Simulation summary

r2SCAN predicts that Ga7ScN8 (No. 8) has a bulk modulus of 187 GPa.
r2SCAN+rVV10 gives InLiSiTe4 (No. 17) a bulk modulus of 24 GPa.
r2SCAN gives Pd3Th (No. 221) a bulk modulus of 148 GPa.
r2SCAN predicts that AlBeMgCuS4 (No. 4) has a bulk modulus of 80 GPa.
r2SCAN+rVV10 predicts that InY2KSe4 (No. 10) has a bulk modulus of 43 GPa.
r2SCAN gives InPd2Ni2Ac5 (No. 10) a bulk modulus of 52 GPa.
r2SCAN predicts that TaO (C2/m) has a bulk modulus of 238 GPa.
r2SCAN gives BeGeN2 (No. 115) a bulk modulus of 215 GPa.